Simulation summary

At the r2SCAN+U level, FeInAlF₆ (C2, No. 5) shows a field gradient Vzz (Al) of 0.27 ×10²¹ V/m², a field gradient's asymmetry (Al) of 0.18, a quadrupole coupling size (Al) of 0.948 MHz and a highest NQR line (Al) of 0.283 MHz.